First-principles data

SevenNet-0 (machine-learned potential) predicts that CsAgCdTe2 (I-4m2) has a ΔHf of -0.63 eV atom⁻¹.
WC gives Zn2Sc3AlO8 (#166) (remark: doubtful: it includes the strain energy of another functional's geometry) a ΔHf of -2.88 eV atom⁻¹.